Computed values

We ran HSE06 on CoMo4Nb5 (110) (space group P4/mmm) (6.8 Å thick layer) (remark: doubtful: it includes the strain energy of another functional's geometry) and found that its surface formation energy is 2.5 J m-2. When Pt3Ru (110) (space group P4/mmm) (9.7 Å thick layer) is calculated with HSE06 (remark: doubtful: it includes the strain energy of another functional's geometry), the surface formation energy is 2.4 J m-2. When CuAu2Sc3 (110) (space group P4/mmm) (7.0 Å thick layer) is calculated with HSE12s (remark: doubtful: it includes the strain energy of another functional's geometry), the surface formation energy is 1.3 J m-2. We ran HISS+SOC on Pt2YCa (110) (space group P4/mmm) (12.2 Å thick layer) (remark: doubtful: it includes the strain energy of another functional's geometry) and found that its surface formation energy is 1.0 J m-2. We ran SCAN+rVV10 on Mo2Ta6Hf (001) (space group C2/m) (9.4 Å thick layer) (remark: doubtful: it includes the strain energy of another functional's geometry) and found that its surface formation energy is 2.9 J m-2. When GaAuCa (001) (space group C2/m) (10.7 Å thick layer) is calculated with PET-MAD-S 1.6 (machine-learned potential), the surface formation energy is 0.7 J m-2. We ran PBEsol on WNbHfC3 (11-20) (space group P3m1) (9.5 Å thick layer) and found that its surface formation energy is 3.2 J m-2. When Ag3Au4Pd (100) (space group I4/mmm) (8.1 Å thick layer) is calculated with r2SCAN+SOC (remark: doubtful: it includes the strain energy of another functional's geometry), the surface formation energy is 1.2 J m-2.